{"compound": "wurtzite BeO", "space_group": "P63mc", "system": "interstitial H, net spin 1 μB at charge 0 and 0 μB at charge -1", "method": "HSE", "remark": "one charge is never the lowest (negative U); such energies were too low in their lab check", "vertical optical emission energy, conduction band to defect, charge 0 before capture [eV]": 2.29, "vertical photoionisation energy for electron release from charge state -1 [eV]": 7.23, "vertical emission energy for radiative hole capture at charge state -1 [eV]": 2.34, "Franck-Condon photoionization energy for hole release from charge 0 [eV]": 7.27}
{"compound": "anatase TiO2 with 1 Ba for Ti and 2 Ta for Ti in 16 formula units", "system": "lowest arrangement found, stress-free, space group P1, the ideal anatase cell's axes a ≤ b", "method": "r2SCAN+rVV10", "remark": "this method missed its lab check; the cell is polar, so this may be a frozen ferroelectric's response", "ratio of the soft-mode dielectric strength to the ionic permittivity along c": 0.12}
{"compound": "reaction NiCp(NO)* → Ni(NO)* + (Cp)* on Ni-terminated δ-Ni2Si(100) (axes b < a < c) precovered with 7.6 H per nm²", "system": "cell cross-section 1.05 nm^2", "method": "harmonic transition-state theory on rev-vdW-DF2", "remark": "this method missed its lab check on clean surfaces' barriers; the barrier may be too high, as the path starts above the reactants' lowest state; the layer rearranges into a higher form than its reference, and a lower one may exist; may be too fast, as any rise to the separated fragments isn't counted", "log10(sr) at 300 °C, with sr the reactive sticking coefficient without blocking by the layer": 0.0}
{"compound": "gaseous SnH3(SiMe3)", "system": "name: trihydrido(trimethylsilyl)tin", "method": "binary-encounter-Bethe (BEB) theory on G0W0 levels//ωB97X-D3(BJ)", "remark": "not checked against measurements", "electron-impact total ionization cross section (TICS) at 70 eV [Å²]": 18.7, "electron-impact total ionization cross section (TICS) at 100 eV [Å²]": 17.6, "electron-impact total ionization cross section (TICS) at 200 eV [Å²]": 13.2, "electron-impact total ionization cross section (TICS) at 500 eV [Å²]": 7.42, "electron-impact total ionization cross section (TICS) at 1000 eV [Å²]": 4.42}
{"compound": "α-Al2O3", "space_group": "R-3c", "system": "Ge on Al's site next to Zr on Al's site, charge -1, spin 1/2, about C3 symmetry, nucleus: Ge with 3 O at 2.00 to 2.01 Å, part of the defect and with the most spin", "method": "HSE", "⁷³Ge quadrupolar coupling constant [MHz]": 132, "EFG asymmetry (Vxx − Vyy)/Vzz": 0.00, "atomic spin population (Voronoi partitioning) [electrons]": 0.409, "integrated s spin density inside the atomic PAW sphere [electrons]": 0.062, "site-projected net spin of p character (PAW sphere) [electrons]": 0.229, "integrated d spin density inside the atomic PAW sphere [electrons]": 0.003}
{"compound": "bixbyite indium oxide", "system": "defect pair of a Mg substitutional on In and a Mg substitutional on In (Mg_In–Mg_In), charge -1, spin 1/2, on the In site with 6 O at a mean 2.18 Å and the In site with 6 O at a mean 2.19 Å, about C1 symmetry, nucleus: In with 6 O at 2.12 to 2.27 Å, 2.27 Å from the atom with the most spin", "method": "DD-PBE0 on HSE06 geometries", "remark": "this charge is never the stable one; the isotropic part lacks core polarization", "¹¹⁵In isotropic hyperfine constant [MHz]": -65.1, "axial component of the ¹¹⁵In hyperfine tensor, (A∥ − a_iso)/2 [MHz]": -2.78}
{"compound": "GaN(0001), with NH2 on three in four of the top Ga atoms and NH3 on the rest", "system": "etch step *Ga + *NH2 + HBr(g) → *Ga-Br + NH3(g) (HBr turning NH2 into NH3), 1.05 nm² cell", "method": "HSE06-D3(BJ)//r2SCAN+rVV10", "remark": "not checked against measurements; a higher saddle may lie on the way; the polar slab has an unscreened field; the saddle covers only a later part of the step; the saddle covers only part of the step; the saddle may be that of another motion", "ETS − E_products(ads) [eV]": 0.91}
{"compound": "2H-tungsten diselenide", "space_group": "P6₃/mmc", "system": "Re substitutional on W (Re_W), total magnetic moment 1 μB for q = 0 and 0 μB for q = -1", "method": "HISS", "remark": "a lower electronic state was found; such values missed their lab check", "relaxation energy in charge state 0, from the equilibrium geometry of charge state -1 [eV]": 0.23, "Huang–Rhys factor on the q = 0 potential energy surface, starting from the q = -1 structure": 16, "effective harmonic phonon energy of the q = 0 potential energy curve in the 0/-1 configuration coordinate diagram [meV]": 14, "relaxation energy in charge state -1, from the equilibrium geometry of charge state 0 [eV]": 0.23, "Huang–Rhys factor on the q = -1 potential energy surface, starting from the q = 0 structure": 14, "effective harmonic phonon energy of the q = -1 potential energy curve in the 0/-1 configuration coordinate diagram [meV]": 16}